Calculated properties

crystal & space group & system & method & remark & result & observed \\
\hline
tetragonal TaRhAl2 & P4/mmm, tetragonal & Ti_Ta, substitution level 1/8 & r2SCAN meta-GGA & - & lattice constant a 2.920 angstrom; lattice constant c 6.949 angstrom; ⟨d_NN⟩ (dopant site, 12-fold coordination) 2.869 angstrom; volumetric strain based on volume per atom -0.152 % & - \\
trigonal CaAg2S2 (11-20) surface & P-3m1, trigonal & 4.1 Å thin film & DFT-LDA & - & ionization potential (IP) 5.02 eV & - \\
tetragonal Ge3C2 & I-4m2, tetragonal & - & DFT-LDA & - & D(E) averaged from about 0.4 eV below to about 0.4 eV above E_F 0.101 states/eV per atom & - \\
cubic MnFe2Si & Fm-3m, cubic & Cd_Si, substitution level 1/8 & DFT (PBEsol) & - & lattice constant a 5.558 angstrom; ⟨d_NN⟩ (dopant site, 8-fold coordination) 2.546 angstrom; volumetric strain based on volume per atom 2.120 % & - \\
tetragonal Ga2Al2AsSb3 & P-4m2, tetragonal & Zn_Ga, substitution level 1/8 & BEEF-vdW & - & substitution energy E_sub 0.44 eV & - \\
triclinic Sc5SeS5 & P-1, triclinic & - & HSE06 hybrid DFT & doubtful: it includes the strain energy of another functional's geometry & formation energy from the elements -2.07 eV per atom & - \\
rhombohedral Ga3AlAs4 & R3m, rhombohedral & Va_Ga^{×} (site 6 of 6), simulation box of 48 atoms & OFR2 & - & calculated maximum bandgap in the neighbourhood of the Fermi energy 0.418 eV; calculated highest occupied to lowest unoccupied eigenvalue gap 0.000 eV & Ga0.75Al0.25As (alloy, F-43m): band gap 1.81 eV (film, 300 K, direct, reflectivity) \\
Ta14SiGe & Cmmm & - & PET-OMat-S (machine-learned potential) & - & bulk modulus B_0 179 GPa & - \\